HgPbSe2 in Pmc21 was studied in PET-OMat-S (machine-learned potential), where its lowest optical phonon frequency at Γ (imaginary shown as negative) equals 14.10 1/cm.

Within MACE-MPA-0 (machine-learned potential), ZrAuGe2 in P4/nmm is found to have a lowest optical phonon frequency at Γ (imaginary shown as negative) of 19.93 1/cm.